compound, system, theory, remark, result
gas-phase dissociative electron attachment e⁻ + SiMe(OEt)2 → Si(OEt)2⁻ + CH3, -, B2GP-PLYP-D3(BJ)//ωB97X-D3(BJ), not checked against measurements, thermochemical threshold energy at 0 K 1.95 eV
O-deficient site (V_O) with added F close to the a-Al₂O₃/a-InGaZnO₄ interface, 1.4 Å into the amorphous Al2O3 from interface 2, DFT (r2SCAN), one site in one model; shallow levels aren't counted, stable charge across the gap of amorphous InGaZnO4 1 e